Calculated properties

low-density a-InGaZnO$_4$ model with ρ = 5.24 g·cm⁻³, O atom (neighbours Ga at 1.84 Å (which has 4 O), Zn at 1.88 Å (3 O), In at 2.15 Å (5 O); 2.98 Å from the defect) at an O vacancy (charge +2; the missing O was bonded to 1 In, 1 Ga and 1 Zn; nearest metals In at 2.2 Å, Zn at 2.2 Å, Ga at 2.8 Å, Zn at 3.1 Å and In at 3.5 Å), 1 eV broadening, energy scale calibrated to ZnO's measured peak by LAK with a full core hole on r²SCAN geometries (remark: such values missed their lab check; a learned potential made the glass; includes a lasting rearrangement of the glass) -> peak energy of the O K-edge absorption (5th of 5 peaks) 543.9 eV